YNiMn (Pmma); r²SCAN; formation energy: 0.11 eV per atom